First-principles data

crystal; space group; case; functional; remark; result
SrAl2O4; P21; -1.5% biaxial strain in the (010) plane, other dimensions held; DFT (r2SCAN); -; "median energy of the optical transitions 11.97 eV; energy relative to the unstrained cell 4.559 meV/atom; mean in-plane stress, positive in tension -3.256 GPa"
BNH5I; Cmc21; -; HLE17; -; median energy of the optical transitions 9.125 eV
AlLaSe₂; Cm; at 3 GPa; hybrid DFT (HSE06); -; median energy of the optical transitions 3.876 eV
Pb2HgO2Cl2; C2/m; -; rev-vdW-DF2; -; median energy of the optical transitions 5.876 eV
AuCl3; P21/c; -; rMS-RPBEl; -; median energy of the optical transitions 4.746 eV
InAlCl6; C2; +1.5% uniaxial strain along [100]; r²SCAN+D3(BJ); -; "median energy of the optical transitions 10.07 eV; energy relative to the unstrained cell 0.666 meV/atom; uniaxial stress, positive in tension 0.713 GPa"
NaAlW₂O₈ (sodium aluminum tungstate); P3̄m1; -; DFT (PBEsol); -; median energy of the optical transitions 7.920 eV
chalcopyrite silver aluminum selenide; -; +1.6% axial strain in the [110] direction; DFT (PBEsol); -; "median energy of the optical transitions 4.898 eV; energy relative to the unstrained cell 1.036 meV/atom; uniaxial stress, positive in tension 0.869 GPa"
rocksaline MoMgN₂; -; sheared by +4.5% between the [112̄0] and [0001] axes; DFT (PBEsol); -; "median energy of the optical transitions 4.648 eV; energy relative to the unstrained cell 10.84 meV/atom; shear stress 8.047 GPa"
Zr₂SOH₂Br₂; Pm; sheared by +3.6% between the [100] and [010] axes; r²SCAN+D3(BJ); -; "median energy of the optical transitions 6.003 eV; energy relative to the unstrained cell 4.939 meV/atom; shear stress 2.557 GPa"
K₅H₄Cl; R3̄m; -; DFT (PBEsol); -; median energy of the optical transitions 6.986 eV
Mg₂Ge₅ZnO₈; P4mm; at 2 GPa; TASK; -; median energy of the optical transitions 6.766 eV
PbSnSr₈O₁₂; R3̄; +1% axial strain in the [112̄0] direction; DFT (r2SCAN); -; "median energy of the optical transitions 8.663 eV; energy relative to the unstrained cell 0.445 meV/atom; uniaxial stress, positive in tension 1.020 GPa"
NaYSSe; R3m; +4.5% shear strain between [0001] and [1-100]; DFT (r2SCAN); -; "median energy of the optical transitions 6.250 eV; energy relative to the unstrained cell 4.111 meV/atom; shear stress 1.258 GPa"
B₂PN; Amm2; -; HSE06+BSE; -; median energy of the optical transitions 3.431 eV
SnGe₃Se₃Te; Amm2; +1% (100) biaxial strain; DFT (r2SCAN); -; "median energy of the optical transitions 1.918 eV; energy relative to the unstrained cell 1.163 meV/atom; mean in-plane stress, positive in tension 0.851 GPa"
Cu2AlBS4; C2; -; TASK; -; median energy of the optical transitions 7.505 eV
Mg₄SSe₂Te; Fmm2; -; N12; -; median energy of the optical transitions 5.933 eV
TaLi₇O₆; R3; sheared by +1.5% between the [0001] and [112̄0] axes; DFT (r2SCAN); -; "median energy of the optical transitions 9.726 eV; energy relative to the unstrained cell 0.525 meV/atom; shear stress 1.264 GPa"
Sb2O3; C2/m; -; r²SCANh; -; median energy of the optical transitions 6.127 eV
CaBeO₂; I4̄2d; +0.5% (001) biaxial strain; revTPSS; -; "median energy of the optical transitions 9.286 eV; energy relative to the unstrained cell 0.371 meV/atom; mean in-plane stress, positive in tension 1.308 GPa"
HgAg₂SiS₄; Pmn2₁; -4.5% (001) biaxial strain; DFT (PBEsol); -; "median energy of the optical transitions 4.673 eV; energy relative to the unstrained cell 23.16 meV/atom; mean in-plane stress, positive in tension -3.430 GPa"
CdSnO₃ (cadmium metastannate); R3̄c; under biaxial strain of +2% in the (0001) plane, other dimensions fixed; DFT (PBEsol); -; "median energy of the optical transitions 6.212 eV; energy relative to the unstrained cell 12.76 meV/atom; mean in-plane stress, positive in tension 8.253 GPa"
VTaNa₂S₄; P6̄; -; DFT (r2SCAN); doubtful: two programs disagree under PBEsol; median energy of the optical transitions 2.742 eV